* monoclinic Ge3Sn2SiN8 (Pm, No. 6): GGA-PBE compression modulus 120 GPa
* CrOCl, two-dimensional (2D) nanosheet: r2SCAN meta-GGA largest atomic spin magnetic moment 2.426 μ_B
* rock-salt ScN (Fm-3m, No. 225), neutral missing Sc atom (v_Sc), periodic cell with 32 atoms: r2SCAN meta-GGA (remark: doubtful: the moment doesn't fit the electron count, so bands are partly filled on this k-mesh) M_tot per cell 1.519 μ_B, largest atomic spin magnetic moment 0.168 μ_B
* hexagonal NaNbSeS (P-6m2, No. 187): HSEsol computed bandgap energy 1.06 eV